compound; theory; shortest bond from adsorbate C to surface Rh [Å]; longest C-C bond length within the adsorbate [Å]
CHCCHCHCCH adsorbed on Rh(100); rev-vdW-DF2; 1.99; 1.46